First-principles data

crystal  space group  method  electronic DOS in a window of about ±0.4 eV centered on the Fermi energy [states/eV per atom]  highest Gamma-point phonon wavenumber of the calculated cell [cm^-1]
ZrAuAl  No. 63  DFT (r2SCAN)  0.649  341.2